Computed values

1. Al2CaMg4Sn2Sr [Amm2]: PBEsol formation energy per atom -0.3 eV/atom
2. Cu2GeMgSeTe3 [Cm]: HSE06 formation energy per atom -0.5 eV/atom
3. HfGe2 [Cmcm], -0.75% biaxial strain in the (001) plane: r2SCAN average DOS within approximately ±0.2 eV of the Fermi level 0.255 states/eV per atom, strain energy 1.376 meV per atom, mean in-plane normal stress in the tension-positive convention -1.696 GPa
4. Co3CuTa2 [R-3m], +2.25% shear strain between [0001] and [1-100]: PBEsol average DOS within approximately ±0.2 eV of the Fermi level 1.048 states/eV per atom, strain energy 2.010 meV per atom, shearing stress 2.341 GPa